Computed values

compound  space group  case  functional  result
C2GeSi2  R-3m  -  r²SCAN  DOS near E_F (about ±0.2 eV) 0.177 states/eV per atom
Si2Te  Cmcm  at 8 GPa  SCAN+rVV10  DOS near E_F (about ±0.2 eV) 0.223 states/eV per atom
Pb3HgS2Se2  Pmm2  -  vdW-DF2  DOS near E_F (about ±0.2 eV) 0.123 states/eV per atom
Al3CuAuNiZr3  P-6  -  vdW-DF2  DOS near E_F (about ±0.2 eV) 0.555 states/eV per atom
Al3ZnSc2  R-3m  +0.75% biaxial strain in the (0001) plane  AM05  DOS near E_F (about ±0.2 eV) 0.729 states/eV per atom; E(ε) − E(0) 1.240 meV/atom; mean in-plane stress (negative in compression) 1.585 GPa
Pt3RhHf2  P4mm  -  HISS  DOS near E_F (about ±0.2 eV) 0.479 states/eV per atom
W2ZnSi3  P4mm  -  mBEEF  DOS near E_F (about ±0.2 eV) 0.612 states/eV per atom
Nb2Ta2CN  Pm  on the lattice of Ta2V2CN  BLYP  DOS near E_F (about ±0.2 eV) 0.373 states/eV per atom
Nb4CN3  P2/m  -  BEEF-vdW  DOS near E_F (about ±0.2 eV) 0.350 states/eV per atom
ZnMg5  P-62m  -  LDA  DOS near E_F (about ±0.2 eV) 0.353 states/eV per atom
Cu2AgNi  P4mm  -  r²SCAN  DOS near E_F (about ±0.2 eV) 0.487 states/eV per atom; ⟨v_F⟩ 5.461 10⁵ m/s; ħω_p (directional average) 5.963 eV; intraband plasma frequency ω_p (E ∥ ab) 5.925 eV; c-axis Drude plasma frequency 6.040 eV; ρ × λ (directional average) 8.914 10⁻¹⁶ Ω m²
Cu3Ag2Ta  P4mm  -  r²SCAN  DOS near E_F (about ±0.2 eV) 0.490 states/eV per atom
CuIr2Y2  Immm  -  HLE17  DOS near E_F (about ±0.2 eV) 0.484 states/eV per atom
SnGaCu  P4/nmm  -  r²SCAN  DOS near E_F (about ±0.2 eV) 0.356 states/eV per atom; ħω_p (directional average) 7.760 eV; intraband plasma frequency ω_p (E ∥ ab) 8.117 eV; c-axis Drude plasma frequency 6.991 eV; ρ × λ (directional average) 9.785 10⁻¹⁶ Ω m²; basal-plane resistivity scaling figure of merit (ρ_0λ) 9.020 10⁻¹⁶ Ω m²
ZnCuBa2Ge2  P-6m2  -  HSE06  DOS near E_F (about ±0.2 eV) 0.303 states/eV per atom
VTiS2Se2  P-3m1  -  LDA  DOS near E_F (about ±0.2 eV) 0.572 states/eV per atom; largest local magnetic moment (spin contribution) 0.000 μB
LaCuRhGe2  I-4m2  -  WC  DOS near E_F (about ±0.2 eV) 0.705 states/eV per atom
ordered Hf0.5Ti0.5C  Pmmn  on the lattice of HfZrC2  PBEsol  DOS near E_F (about ±0.2 eV) 0.160 states/eV per atom
Ti2Sn  P63/mmc  -3% biaxial strain in the (0001) plane  LDA  DOS near E_F (about ±0.2 eV) 0.577 states/eV per atom; E(ε) − E(0) 37.74 meV/atom; mean in-plane stress (negative in compression) -11.78 GPa
ZrTi2AgN  P4/mmm  +1% uniaxial strain along [110]  PBEsol  DOS near E_F (about ±0.2 eV) 0.865 states/eV per atom; E(ε) − E(0) 1.009 meV/atom; stress along the uniaxial loading direction (positive for tension) 2.236 GPa
MoW4Ta2  R-3m  +1.6% uniaxial strain along [0001]  r2SCAN+SOC  DOS near E_F (about ±0.2 eV) 0.338 states/eV per atom; E(ε) − E(0) 3.141 meV/atom; stress along the uniaxial loading direction (positive for tension) 3.845 GPa
Ta2MoSe4Te2  P3m1  -2.4% uniaxial strain along [11-20]  r2SCAN+rVV10  DOS near E_F (about ±0.2 eV) 0.608 states/eV per atom; E(ε) − E(0) 6.003 meV/atom; stress along the uniaxial loading direction (positive for tension) -3.381 GPa
ordered SnSSe0.5Te0.5  P3m1  -  LDA  DOS near E_F (about ±0.2 eV) 0.298 states/eV per atom
Al5Ag  Pmmm  -  HSE06  DOS near E_F (about ±0.2 eV) 0.283 states/eV per atom
ZnAu2InBa  I-4m2  -  optB86b-vdW  DOS near E_F (about ±0.2 eV) 0.540 states/eV per atom
PbHgAg2Te4  I-42m  -  HSE06  DOS near E_F (about ±0.2 eV) 0.067 states/eV per atom
Ni2HfLaGe2  P-3m1  -  LAK  DOS near E_F (about ±0.2 eV) 0.519 states/eV per atom
ZnPtTi  Cmcm  -  r²SCAN  DOS near E_F (about ±0.2 eV) 0.435 states/eV per atom; ħω_p (directional average) 3.244 eV; ρ × λ (directional average) 19.41 10⁻¹⁶ Ω m²
MnK2I5Br  I4mm  -  LDA  DOS near E_F (about ±0.2 eV) 0.361 states/eV per atom; degree of spin polarisation around E_F 26.95 %; largest local magnetic moment (spin contribution) 3.576 μB
BiVNbTi  I4/mmm  -0.5% biaxial strain in the (100) plane  optB88-vdW  DOS near E_F (about ±0.2 eV) 0.837 states/eV per atom
Co3LuB2  P6/mmm  -  HSE12s  DOS near E_F (about ±0.2 eV) 0.252 states/eV per atom
PtNb2V  P42/mmc  -  PBEsol  DOS near E_F (about ±0.2 eV) 1.372 states/eV per atom; degree of spin polarisation around E_F 8.35 %; largest local magnetic moment (spin contribution) 0.204 μB